Calculations on V_O near the SiO₂/relaxed Si₀.₂₅Ge₀.₇₅(001) interface (2-coordinated site (all Si) in amorphous SiO₂, 4.0 Å away from interface 1) with HSE06 (remark: one site in one model; this method missed its lab check) yield an isotropic Si-29 hyperfine coupling of the atom with the most spin (charge state +1) of -1070.2 MHz.
With r2SCAN+rVV10, we obtain for Cu solute at the Ir(111)∥BLG coincidence-lattice interface (one solute atom per 0.83 nm², matched at 13:16 surface cells, rotated by 13.9°, graphene strained by -0.5% and -0.5%) (remark: the same calculation in r2SCAN missed its lab check; an idealized interface, with no sites tried inside the graphene) a Rice-Wang change in the work of separation per solute atom (negative if embrittling) (solute on the graphene fracture surface) of 3.35 eV and a change in the work of separation per area (solute on the graphene fracture surface) of 0.65 J/m².
Calculations on an antiparallel bilayer of H-WTe2 on GaS sliding from AbbA BaB to AbbA CbC stacking (stacking written from the bottom layer up, anion sites capitalized, lattice mismatch fully accommodated by strain) with rev-vdW-DF2 (remark: not checked against measurements) yield a lattice constant of 3.565 Å, a change in the electrostatic potential step (vacuum above minus below) of -3.7 mV and a switchable 2D polarization (half the magnitude of the change in the vertical dipole per area) of 0.016 pC/m.
Calculations on the reaction Rh(MeCp)(chd)* → Rh(cyclo[C(CH2)CHCHCHCH])(chd)* + H* on Rh(111) precovered with 1.3 (MeCp) per nm² (1.57 nm² cell, chd: 1,3-cyclohexadiene) with harmonic transition-state theory on optB88-vdW//rev-vdW-DF2 (remark: the same calculation in rev-vdW-DF2 missed its lab check on clean surfaces' barriers; may be too fast, as any rise to the separated fragments isn't counted) yield a log10 of the forward rate constant in s⁻¹ (200 °C) of 8.2, a log10 of the forward rate constant in s⁻¹ (300 °C) of 9.0 and a log10 of the forward rate constant in s⁻¹ (400 °C) of 9.6.
With PBEsol, we obtain for N diffusion along the Σ13 (31-40)[0001] symmetric tilt grain boundary in hcp Ru (remark: the same calculation in r2SCAN missed its lab check) an activation energy including any defect formation (along [0001]) of 0.58 eV, an activation energy including any defect formation (along [5-720]) of 1.91 eV, an activation energy in the easiest direction minus the bulk's of -0.48 eV and an activation energy in the easiest direction minus the bulk's, plus the segregation energy of -2.06 eV.
With r2SCAN+rVV10, we obtain for the reaction Ge-O + CH3OH → Ge-OCH3 + H-O of one molecule with one Ge-O bond in GeO₂ in the amorphous state (site selected as typical, Ge–O distance 1.76 Å, first shell of 4 O for the attacked Ge and 2 Ge for the leaving O, Ge–O–Ge = 126°) (remark: a learned potential made the glass; the attacked bond doesn't fully break) a zero-point correction to the transition-state energy (relative to the free gas and the empty glass) of -0.03 eV and a zero-point correction to the reaction energy (from the free gas and the empty glass) of 0.08 eV.
Calculations on the reaction W-O + H2O → W-OH + H-O of one molecule with one W-O bond in WO₃ in the amorphous state (single site chosen for a low-energy product: bond length 1.84 Å, W under attack with 4 O neighbors, departing O with 2 W neighbors and a bond angle of 122°) with rev-vdW-DF2 on r2SCAN+rVV10 geometries (remark: not checked against measurements; a learned potential made the glass; other bonds change too; its cells are open ones, with large voids; the search is unsure in glasses with a metal) yield an energy of the molecule beside the bond before it reacts (relative to the free gas and the empty glass) of -0.51 eV.
With ωB97X-D3(BJ), we obtain for the gas-phase oxidative addition Rh(hfac)(CO) + N2H4 → Rh(hfac)(NH2)2(CO) (hfac: hexafluoroacetylacetonate) a Hirshfeld charge on the Rh in the product of 0.52 e.
With r2SCAN+rVV10, we obtain for the etch step (*Si)2(*SiI)SiI + F2(g) → (*Si)2SiIF + *SiIF (F2 breaking the Si-Si dimer bond) on Si(100)-(2×1), with one I on each dimer atom (1.18 nm² cell) (remark: includes the strain of a crowded layer; its k-points omit Γ, so the gap may be too wide) a computed gap of the thin slab with its surface states (before the step) of 1.40 eV.
With B3LYP-D4/C-PCM, we obtain for the second transition state in the aqueous cleavage of the Si-N bond of Si(OSiH3)2(NH2)-NHSiH3 (a cluster model of silicon oxynitride) by H2PO4⁻ (3 further explicit waters, etchant at 1 mol/L, associative path; at this point: H transfer) a Si-N distance (bond to the leaving group) of 1.873 Å and a magnitude of the imaginary frequency of 827 cm-1.
With rev-vdW-DF2, we obtain for the Cu(111) surface reaction Cp → cyclo[CCHCHCHCH] + H (all species adsorbed) (remark: this method missed its lab check) an activation barrier from the adsorbed reactant of 1.86 eV.
With RPBE-D3//r2SCAN+rVV10, we obtain for XeF2 adsorbed on bare β-Ga2O3(010) (coverage 0.73 per nm², intact) (remark: not checked against measurements; the surface is metastable, as it has a lower form; at best metastable, as a reacted form is lower in r2SCAN+rVV10) an adsorption energy (negative if bound) of -0.83 eV.